We ran DFT (r2SCAN) on cubic IrCuZnGa (#216) and found that its average QTAIM atomic volume of Ir is 19.9 Å³, its average QTAIM atomic volume of Cu is 11.5 Å³, its average QTAIM atomic volume of Zn is 10.6 Å³ and its average QTAIM atomic volume of Ga is 11.4 Å³.
We ran DFT (r2SCAN) on tetragonal MgMn$_{2}$S$_{4}$ (#141) and found that its DOS(E$_{F}$) is 0.27 per eV per atom.